{"compound": "4H-SiC:Cd (P63mc, 1.56% of C sites, [Cd] = 7.6×10²⁰ cm⁻³)", "system": "dopants: neutral and periodic, site: hexagonal, neighbors: 4 Si, lattice: undoped r2SCAN, site symmetry: 3m, SOC: off", "method": "LAK on r2SCAN geometries", "remark": "not checked against measurements", "calculated mean energy of the majority-spin impurity band in the gap (above the valence band edge) [eV]": 1.69, "calculated bottom of the majority-spin impurity band in the gap (above the valence band edge) [eV]": 1.42, "calculated top of the majority-spin impurity band in the gap (above the valence band edge) [eV]": 1.92, "filling of the majority-spin impurity band in the gap [%]": 100, "share on Cd of the majority-spin impurity band in the gap [%]": 30, "share on Cd's neighbors of the majority-spin impurity band in the gap [%]": 28}
{"compound": "Si (Fd-3m) with Cd on 1.56% of the Si sites (7.7×10²⁰ cm⁻³)", "system": "periodic array of neutral dopants, at the undoped r2SCAN lattice, no spin-orbit coupling", "method": "HSE06 on r2SCAN geometries", "remark": "not checked against measurements; its carriers are neither clearly free nor bound; the valence band edge is ill-defined", "calculated mean energy of the majority-spin impurity band in the gap (above the valence band edge) [eV]": 0.05, "calculated bottom of the majority-spin impurity band in the gap (above the valence band edge) [eV]": -0.21, "calculated top of the majority-spin impurity band in the gap (above the valence band edge) [eV]": 0.27, "filling of the majority-spin impurity band in the gap [%]": 100, "share on Cd of the majority-spin impurity band in the gap [%]": 13, "share on Cd's neighbors of the majority-spin impurity band in the gap [%]": 24}
{"compound": "molybdenum-doped α-Ga₂O₃ (R-3c), 6.25% Ga-site substitution, 2.6×10²¹ cm⁻³", "system": "periodic dopants in charge state q = 0, undoped lattice parameters from r2SCAN, w/o SOC", "method": "TASK on r2SCAN geometries", "remark": "not checked against measurements", "calculated mean energy of the majority-spin impurity band in the gap (above the valence band edge) [eV]": 3.01, "calculated bottom of the majority-spin impurity band in the gap (above the valence band edge) [eV]": 2.95, "calculated top of the majority-spin impurity band in the gap (above the valence band edge) [eV]": 3.12, "filling of the majority-spin impurity band in the gap [%]": 100, "share on Mo of the majority-spin impurity band in the gap [%]": 79, "share on Mo's neighbors of the majority-spin impurity band in the gap [%]": 13}
{"compound": "ZnTe (F-43m) with In on 3.12% of the Zn sites (5.6×10²⁰ cm⁻³)", "system": "periodic array of neutral dopants, at the undoped r2SCAN+rVV10 lattice, no spin-orbit coupling", "method": "LAK on r2SCAN geometries", "remark": "not checked against measurements", "calculated mean energy of the majority-spin impurity band in the gap (above the valence band edge) [eV]": 1.79, "calculated bottom of the majority-spin impurity band in the gap (above the valence band edge) [eV]": 1.49, "calculated top of the majority-spin impurity band in the gap (above the valence band edge) [eV]": 1.87, "filling of the majority-spin impurity band in the gap [%]": 100, "share on In of the majority-spin impurity band in the gap [%]": 32, "share on In's neighbors of the majority-spin impurity band in the gap [%]": 50}
{"compound": "Tl-doped 3C-SiC (F-43m, 7.6×10²⁰ cm⁻³, 1.56% of Si sites substituted)", "system": "periodic dopants in charge state q = 0, undoped lattice parameters from r2SCAN, w/o SOC", "method": "TASK on r2SCAN geometries", "remark": "not checked against measurements; its carriers are neither clearly free nor bound; the valence band edge is ill-defined", "calculated mean energy of the majority-spin impurity band in the gap (above the valence band edge) [eV]": 0.09, "calculated bottom of the majority-spin impurity band in the gap (above the valence band edge) [eV]": -0.05, "calculated top of the majority-spin impurity band in the gap (above the valence band edge) [eV]": 0.20, "filling of the majority-spin impurity band in the gap [%]": 99, "share on Tl of the majority-spin impurity band in the gap [%]": 11, "share on Tl's neighbors of the majority-spin impurity band in the gap [%]": 27}
{"compound": "W-doped MgZnO₂ (Pmc2₁) with 3.12% of the Mg sites replaced by W (6.6×10²⁰ cm⁻³)", "system": "ordered alloy, neutral dopant supercell, cell not relaxed after doping (undoped r2SCAN lattice), m site, no spin-orbit", "method": "LAK on r2SCAN geometries", "remark": "not checked against measurements; another form is close in energy, and other methods may prefer it", "calculated mean energy of the majority-spin impurity band in the gap (above the valence band edge) [eV]": 2.12, "calculated bottom of the majority-spin impurity band in the gap (above the valence band edge) [eV]": 2.01, "calculated top of the majority-spin impurity band in the gap (above the valence band edge) [eV]": 2.22, "filling of the majority-spin impurity band in the gap [%]": 100, "share on W of the majority-spin impurity band in the gap [%]": 64, "share on W's neighbors of the majority-spin impurity band in the gap [%]": 20}